According to LAK with a full core hole on r²SCAN geometries, an O atom (neighbours Ga at 1.80 Å (which has 4 O), Ga at 1.88 Å (5 O), Zn at 1.92 Å (5 O)) in InGaZnO₄ with an amorphous structure (defect-free, quenched sample 1, 1 eV broadening, energy scale calibrated to ZnO's measured peak) (remark: such values missed their lab check; a learned potential made the glass) has an oxygen K-edge photoabsorption onset (defined by σ reaching 0.25 Mb) of 532.53 eV, an O K-edge XAS centroid (528–548 eV) of 538.92 eV, an energy of the 1st of 4 peaks in the oxygen K-edge X-ray absorption spectrum of 534.6 eV, a photon energy of O K-edge absorption peak 2 of 4 of 537.7 eV, an oxygen K-edge NEXAFS peak position (3rd peak out of 4) of 540.1 eV and an energy of the 4th of 4 peaks in the oxygen K-edge X-ray absorption spectrum of 543.8 eV.

At the r²SCAN with half a core hole level, an O atom (neighbours Zn at 1.94 Å (which has 4 O), In at 2.05 Å (6 O), In at 2.11 Å (6 O)) in amorphous In-Ga-Zn-O (In:Ga:Zn = 2:1:1) (defect-free, quenched sample 4, 1 eV broadening, energy scale calibrated to ZnO's measured peak) (remark: such values missed their lab check; a learned potential made the glass) shows an oxygen K-edge photoabsorption onset (defined by σ reaching 0.25 Mb) of 530.89 eV, an O K-edge XAS centroid (528–548 eV) of 538.87 eV, an energy of the 1st of 3 peaks in the oxygen K-edge X-ray absorption spectrum of 533.5 eV, a photon energy of O K-edge absorption peak 2 of 3 of 537.4 eV and an oxygen K-edge NEXAFS peak position (3rd peak out of 3) of 542.5 eV.

According to LAK with a full core hole on r²SCAN geometries, an O atom (neighbours In at 2.06 Å (which has 5 O), In at 2.08 Å (6 O), In at 2.18 Å (5 O)) in amorphous In-Ga-Zn-O (In:Ga:Zn = 10:1:1) (defect-free, quenched sample 3, 1 eV broadening, energy scale calibrated to ZnO's measured peak) (remark: such values missed their lab check; a learned potential made the glass) has an oxygen K-edge photoabsorption onset (defined by σ reaching 0.25 Mb) of 531.12 eV, an O K-edge XAS centroid (528–548 eV) of 538.19 eV, an energy of the 1st of 4 peaks in the oxygen K-edge X-ray absorption spectrum of 533.0 eV, a photon energy of O K-edge absorption peak 2 of 4 of 535.9 eV, an oxygen K-edge NEXAFS peak position (3rd peak out of 4) of 542.3 eV and an energy of the 4th of 4 peaks in the oxygen K-edge X-ray absorption spectrum of 544.7 eV.

At the LAK with a full core hole on r²SCAN geometries level, an O atom (neighbours Zn at 1.93 Å (which has 4 O), Zn at 1.94 Å (4 O), In at 2.08 Å (5 O), In at 2.37 Å (6 O)) in amorphous In-Ga-Zn-O (In:Ga:Zn = 4:1:1) (defect-free, quenched sample 1, 1 eV broadening, energy scale calibrated to ZnO's measured peak) (remark: such values missed their lab check; a learned potential made the glass) shows an oxygen K-edge photoabsorption onset (defined by σ reaching 0.25 Mb) of 531.98 eV, an O K-edge XAS centroid (528–548 eV) of 538.40 eV, an energy of the 1st of 2 peaks in the oxygen K-edge X-ray absorption spectrum of 534.4 eV and a photon energy of O K-edge absorption peak 2 of 2 of 537.8 eV.

According to LAK with a full core hole on r²SCAN geometries, an O atom (neighbours Zn at 1.89 Å (which has 4 O), Zn at 2.00 Å (4 O), In at 2.06 Å (6 O), Zn at 2.22 Å (5 O)) in amorphous In-Ga-Zn-O (In:Ga:Zn = 2:1:2) (defect-free, quenched sample 4, rearranged to a lower form, 1 eV broadening, energy scale calibrated to ZnO's measured peak) (remark: such values missed their lab check; a learned potential made the glass) has an oxygen K-edge photoabsorption onset (defined by σ reaching 0.25 Mb) of 531.70 eV, an O K-edge XAS centroid (528–548 eV) of 538.37 eV, an energy of the 1st of 2 peaks in the oxygen K-edge X-ray absorption spectrum of 534.5 eV and a photon energy of O K-edge absorption peak 2 of 2 of 540.3 eV.